DFT results

compound  space group  functional  result
Mg$_4$PtSn$_3$  P4/mmm  DFT-r2SCAN  ρ × λ (worst axis) 16.9 ×10⁻¹⁶ Ω m²
BaGdAgTe2Se  Cmcm  r2SCAN+rVV10  band center ε_4p − E$_{VBM}$ of occupied Se states -2.73 eV
LaScSb  I4/mmm  r2SCAN+rVV10  μ_La 0.33 μB; μ_Sc 0.66 μB; μ_Sb -0.05 μB
C$_8$H$_8$Br$_4$  P2$_1$/c  r2SCAN + SOC  spin splitting of the valence band 0.00 meV; k-linear spin-splitting coefficient of the valence band 0.00 eV Å; conduction band spin-splitting energy 0.00 meV; SOC-induced spin-splitting parameter α (conduction band) 0.00 eV Å
MgZr$_4$In$_5$  P4/mmm  DFT-r2SCAN  theoretical density 7.26 g/cm³
La$_4$Ag$_3$Au  Pmm2  DFT-r2SCAN  E$_{form}$ -0.42 eV atom⁻¹
Ni$_3$Pt$_4$Si  I4/mmm  DFT-r2SCAN  mean net atomic charge of Ni from Bader analysis 0.39 e; mean net atomic charge of Pt from Bader analysis -0.57 e; mean net atomic charge of Si from Bader analysis 1.14 e
Ra$_3$CdGe$_2$O$_8$  P$\bar{3}$m1  r2SCAN shifted to the HSE06 gap  direct-transition absorption onset at α = 1 × 10⁴ cm⁻¹ 4.75 eV; calculated offset of the absorption onset above the band gap 0.32 eV; direct-transition absorption onset at α = 10 × 10⁴ cm⁻¹ 5.40 eV; absorption coefficient at 589 nm from direct transitions 0.00 per μm; maximum theoretical PV efficiency for a 0.5-micrometer-thick absorber (direct absorption only) 0.0 %